| Crystal | System | Functional | Remark | Result |
|---|---|---|---|---|
| substrate-free Hf0.5Zr0.5O2 film with a thickness of 6 cation layers, cut parallel to the (100) plane of the polar Pca21 crystal | unpassivated surfaces, 2×1 in-plane supercell, polar direction c, Hf and Zr ordered in alternate layers | r²SCAN+rVV10 | the same calculation in HSE06 missed its lab check; the k-mesh can miss a band edge | ionisation energy (from the bulk band edge, polarization's positive face) 7.78 eV; ionisation energy (from the bulk band edge, polarization's negative face) 8.51 eV |
| aqueous conversion of [Pb(C6H5O7)(H2O)2]⁻ (roughly square pyramidal, singlet, ligand bound by 1 alcohol OH and 2 carboxyl O, protonated at coordinated alcohol O) to [Pb(C6H5O7)]⁻ (trigonal pyramidal, singlet, ligand bound by 1 alcohol OH and 2 carboxyl O, protonated at coordinated alcohol O) | balanced by liquid water; ligand, in any protonation state: citrate | LC-ωPBE-D3(BJ)/SMD//B3LYP-D4 with no outer waters | not checked against measurements | standard Gibbs energy change at 25 °C -14.1 kJ/mol |
| coincidence interface of IrAl(110) with O-terminated α-quartz SiO2(0001) | 10:6 supercell match, relative rotation 0°, with the strain (1.4% and -0.6%) applied to SiO2 | r²SCAN+rVV10 | not checked against measurements; an idealized interface; a lower structure may exist; the partner has distorted; the bare oxygen-rich face may have a lower form | work of cleaving inside the IrAl, leaving its interfacial layer attached 4.3 J/m² |
| wurtzite AlN(0001) capacitor with N-terminated MoN(0001) electrodes under short-circuit boundary conditions | film thickness 8 cation planes, NiAs-structured MoN strained in-plane to match the film, atomically sharp interfaces, single-domain state | PBEsol on r²SCAN+rVV10 geometries | the same calculation in r2SCAN+rVV10 missed its lab check; an electrode reconstructed; includes any change in the interface's bonding | change in the electron barrier on polarization switching (pointing away from the electrode minus toward it) -0.71 eV |
| CoCl2(10-14) with one added CoCl2 unit | reaction Co* + Cl* + CH4(g) → Co(CH3)* + HCl(g) at the added Co atom (originally bonded to 4 Cl), 1.49 nm² cell | HSE06-D3(BJ)//r²SCAN+rVV10 | not checked against measurements; another spin state is close in energy | reaction energy of the ligand's uptake 1.84 eV |
| α-quartz SiO2(0001) with 9.7 geminal silanols per nm² | surface O atom (bonded to Si, and to Zr of the adsorbate; accepting an H bond from O; 0.3 Å above the adsorbate-free surface's top heavy atom) beside reacted Zr(NMe2)4 (turned into C8H25N4Zr (with H from the slab, on O)), coverage 0.70 per nm² | r²SCAN ΔSCF on r²SCAN+rVV10 geometries | its lab check passed, but had no case like this; other products may be lower | core-level O 1s binding energy (from the vacuum level of the adsorbate-free surface, calibrated to one measured line) 536.01 eV; core-level O 1s binding-energy shift (relative to the substrate's own line) -2.00 eV; initial-state part of the O 1s shift (relative to the substrate's own line) -1.28 eV; final-state (screening) part of the O 1s shift (relative to the substrate's own line) -0.72 eV |
| an isolated pair of neutral Nb and Sb atoms | lowest electronic state found, head-on collision, by centre-of-mass energy | scalar-relativistic Hartree-Fock | not checked against measurements | distance of closest approach (at 1000 eV) 0.705 Å; distance of closest approach (at 3000 eV) 0.501 Å |
| the gas-phase dissociative ionization e⁻ + SiH2(OMe)2 → SiH2(OMe)⁺ + OCH3 + 2 e⁻ | - | PBE0-D3(BJ)//ωB97X-D3(BJ) | not checked against measurements | thermochemical threshold energy at 0 K 11.84 eV |
| intermediate complex in the gas-phase protolytic reaction between TaI5 and N2H4 forming Ta(NH2NH)I4 and HI | multiplicity = 1, with the newly formed Ta-N bond, the pre-existing H-N bond and no other reacting bond | ωB97M-V//ωB97X-D3(BJ) | not checked against measurements | enthalpy at 298 K relative to the separated reactants -67.4 kJ/mol |
| the reaction PF3* → PF2* + F* on Si-terminated PtSi(011) (axes b < a < c) | - | optB88-vdW//rev-vdW-DF2 | the same calculation in rev-vdW-DF2 missed its lab check | activation barrier from the adsorbed reactant 0.70 eV; energy of the transition state relative to the gas-phase reactant 0.24 eV |
| reaction IrF6(g) + 3/2 SiHCl3(g) + 3/2 H2(g) → Ir(s) + 3/2 SiF4(g) + 9/2 HCl(g) | - | RPBE//rev-vdW-DF2 | this method missed its lab check, putting depositions too far uphill | electronic reaction energy -9.70 eV; reaction free energy with each gas at 1 bar (200 °C) -10.99 eV; reaction free energy with each gas at 1 bar (300 °C) -11.26 eV; reaction free energy with each gas at 1 bar (400 °C) -11.52 eV |
| Cu(100) slab, initially bare, with N surface coverage of 15.8 atoms per square nanometre | in-plane supercell area: 1.01 nm2 | r²SCAN+rVV10 | a rebuilt layer, which a real surface needn't reach; this method missed its lab check on level shifts | work function 4.87 eV; change in work function from the unmodified surface 0.27 eV |
| short-circuited Pt(001)/PbTiO3(001)/Pt(001) capacitor with a tetragonal P4mm film | 21 cation planes thick, ending in TiO2, fcc Pt strained to fit the film, abrupt single-domain model | r²SCAN+rVV10 | the same calculation in HSE06 missed its lab check | electron barrier (interface that the polarization points away from) 0.89 eV; electron barrier (interface that the polarization points toward) 0.43 eV; hole barrier (interface that the polarization points away from) 1.14 eV; hole barrier (interface that the polarization points toward) 1.61 eV |
| am-InGaZnO4 | O atom (neighbours Ga at 1.91 Å (which has 5 O), Zn at 1.91 Å (4 O), Ga at 1.92 Å (4 O); 3.11 Å from the defect) at an O vacancy (charge +1; the missing O was bonded to 1 In, 1 Ga and 2 Zn; nearest metals Zn at 1.6 Å, Ga at 1.9 Å, Zn at 2.3 Å, In at 3.0 Å and Ga at 3.2 Å) | r²SCAN | not checked against measurements; a learned potential made the glass; the structure isn't a minimum in HSE06; this form is never the stable one in HSE06 | isotropic ¹⁷O hyperfine coupling -65.0 MHz; principal ¹⁷O hyperfine value (smallest in size) -47.0 MHz; principal ¹⁷O hyperfine value (middle in size) -48.0 MHz; principal ¹⁷O hyperfine value (largest in size) -100 MHz |
| aqueous [MoO4]²⁻ | tetrahedral, singlet | ωB97M-V/SMD//B3LYP-D4 with no outer waters | - | Wiberg bond order from Mo to oxo 1.31 |
| Ce-doped tetragonal ZrO2 (P42/nmc) with 12.5% of the cation sites substituted | polar-phase (001) in-plane lattice, ε∥ = 0%, this phase in its lowest-energy epitaxial orientation, single quasirandom Zr28Ce4O64 supercell | LDA | not checked against measurements | mean optical permittivity 5.87 |
| SiH2Cl2 adsorbed on Co/Si-terminated CoSi(100) precovered with 20.5 Co per nm² | 1.17 nm² cell | rev-vdW-DF2 | this method missed its lab check on clean surfaces; it may split as it lands; an adsorbed state may be short-lived; it binds differently on the clean surface | change in adsorption energy from the clean surface (positive if weaker) 0.99 eV |
| oxygen vacancy (V_O) in amorphous indium zinc oxide with In:Zn = 1:5 | 150-atom supercell, sample 1, EF at the CBM, referenced to ½O2 | HSE06 (relaxed in HSE06) | a learned potential made the glass; not checked against measurements; corrected for the glass's own relaxation | lowest formation energy plus long-range migration barrier (charge +2) 3.00 eV |
| gas-phase addition Nb((CH3)3CN)(N(CH3)2)3 + HCl → Nb((CH3)3CNH)(N(CH3)2)3Cl | - | ωB97M-V//ωB97X-D3(BJ) | not checked against measurements | activation enthalpy at 298 K (from separated reactants, singlet path) -35.0 kJ/mol |
| clean (10-10) face of GaN | reaction AsH3(g) → AsH2* + H* (dissociative adsorption; AsH2 goes to the Ga atom and H to the N atom) at two bonded surface atoms (bare Ga and bare N), 1.32 nm² simulation cell | RPBE//r²SCAN+rVV10 | not checked against measurements | adsorption energy before reaction (negative if bound) -0.25 eV; reaction energy (from the separated reactants to the product) -1.90 eV |
| In-Ga-Zn oxide (amorphous, 1:3:2 metal atomic ratio) | O atom (neighbours Ga at 1.89 Å (which has 4 O), Zn at 1.97 Å (4 O), Ga at 2.01 Å (5 O), In at 2.23 Å (5 O); 3.13 Å from the defect) at an O vacancy (charge +2; the missing O was bonded to 2 In and 1 Zn; nearest metals In at 2.2 Å, In at 2.5 Å, Zn at 2.7 Å, Ga at 3.4 Å and Ga at 3.5 Å) | r²SCAN with a full core hole | such values missed their lab check; a learned potential made the glass; includes a lasting rearrangement of the glass | shift of the onset of the O K-edge absorption (relative to the same atom without the defect) -0.33 eV; shift of the centroid of the O K-edge absorption (relative to the same atom without the defect) -0.35 eV |
| bare TiN(100) | reaction SiMe2(tBu)(NMe2) → SiMe2(tBu)* + NMe2* (SiMe2(tBu)(NMe2) = (tert-butyl)(dimethylamino)dimethylsilane), 1.16 nm² cell, gas at 10 Pa | transition-state theory on rev-vdW-DF2//r²SCAN+rVV10 | this method missed its lab check on sticking probabilities | Arrhenius activation energy of the reaction from the adsorbed state (250 °C) 1.60 eV; log10 of the rate constant of the reaction from the adsorbed state in s⁻¹ (250 °C) -2.4; log10 of the reverse rate constant in s⁻¹ (250 °C) 2.2; log10 of the forward rate per site in s⁻¹, ignoring the reverse reaction (250 °C) -10.5 |
| host In-O bond close to the interface of an amorphous HfO2 film on amorphous InGaZn4O7 | 0.7 Å into the amorphous InGaZn4O7 from interface 2, total charge 0, reaction: among the atoms of In-O + HF, a step that breaks Ga-F, Zn-O, Zn-O, Zn-O, O-Hf, Hf-O, Hf-O and O-H and forms Zn-F, Zn-O, Zn-O, O-Hf, O-Hf, Hf-O, Hf-O and O-H | HSE06 | one path at one site in one model; a more direct path may be much lower; an end point may not be fully relaxed; may include a change elsewhere in the stack; more than one step, with one saddle converged; not checked against measurements | energy of the transition state relative to the neutral site alone and HF in the gas 0.31 eV |
| OH/H-terminated Si(100)-(2×1) (one of each per dimer, all OH on the same side of the dimer row) | band of the twist of CH2 bonded to C and N (the higher in wavenumber of 2 such; 2 modes per cell) at the reacting site after the step O-H* + Hf(NEtMe)4 → O-Hf(NEtMe)3* + HNEtMe, slab model with a cell area of 1.2 nm² | rev-vdW-DF2 | not checked against measurements; the product may have lower forms | infrared intensity (per cell, field normal to the surface) 7.0 km/mol |